{"compound": "hexagonal Ca₃Ag₃AsP₂", "space_group": "P6̄2c", "method": "r2SCAN+D3(BJ)-ATM", "total energy with respect to the P6̄2m configuration with 67% unlike-atom pairs [meV/atom]": 4.622}